{"compound": "GaP", "system": "C migration by the interstitial mechanism, zinc-blende, charge +2", "method": "HSE06", "E_mig for diffusion in three dimensions [eV]": 1.32}
{"compound": "SrLu2O4", "space_group": "No. 62", "system": "Lu_i", "method": "r²SCAN with HSE06 band edges", "remark": "further charges may be stable", "N_unpaired (q = +3)": 0.00, "N_unpaired (q = +1)": 0.00, "N_unpaired (q = 0)": 1}
{"compound": "Sc2Te", "space_group": "Pnma", "system": "dilute Al solute", "method": "r2SCAN", "remark": "it replaces Te", "ΔH_sol at saturation [eV]": -0.04, "solute misfit volume [Å³ per solute atom]": -0.5}
{"compound": "Ag2GaAlTe4", "space_group": "No. 82", "system": "V_Ga", "method": "r²SCAN+rVV10 with HSE06 band edges", "remark": "further charges may be stable", "(2-/3-) defect level above the top of the valence band [eV]": 1.13, "(2-/3-) defect level below the bottom of the conduction band [eV]": 0.51}
{"compound": "LaMg2NbN4", "space_group": "No. 31", "system": "(110) surface, La-terminated, with N beneath", "method": "r2SCAN", "offset of the empty surface band minimum below the bulk CBM [eV]": 0.56, "directionally averaged tensile surface stress [N/m]": 1.0}
{"compound": "Mg2SnGeN4", "space_group": "No. 31", "system": "neutral V_N, Wyckoff position 4b (0.23, 0.82, 0.11), in the N-rich limit", "method": "r2SCAN", "ΔEf without atomic relaxation [eV]": 2.86, "ΔM_net [μB]": 1}
{"compound": "Ru2NbAl", "space_group": "Fm-3m", "system": "(100) surface, ending in half a plane of Ru over NbAl", "method": "r2SCAN", "outward displacement of the outermost Ru atoms relative to the slab centre [Å]": -0.27}
{"compound": "NiIr3O6", "space_group": "No. 10", "system": "(001) surface, terminated by 2 O, with NiIr beneath", "method": "r2SCAN", "WF [eV]": 6.59}
{"compound": "Ta8CN7", "space_group": "Fm-3m", "system": "(111) surface, ending in 4 Ta over CN3 and, on the other side, ending in 4 N over 4 Ta", "method": "r2SCAN", "mean direction-averaged surface stress (tensile positive) [N/m]": 0.1}
{"compound": "Mg2AgSn", "space_group": "No. 123", "system": "(001) surface, terminated by a half-occupied layer of Sn, with Mg beneath", "method": "r2SCAN", "outward displacement of the outermost Sn atoms relative to the slab centre [Å]": -0.40}
{"compound": "Sc2TeO6", "space_group": "No. 136", "system": "Sb_Te, in the growth regime where the defect forms most readily", "method": "r²SCAN with HSE06 band edges", "remark": "further charges may be stable", "defect formation energy at mid-gap [eV]": 0.38}
{"compound": "Cd3BeS4", "space_group": "P-43m", "system": "F on S's site", "method": "HSE06", "(+/-) defect level above the top of the valence band [eV]": 1.89, "(+/-) defect level below the bottom of the conduction band [eV]": 0.87}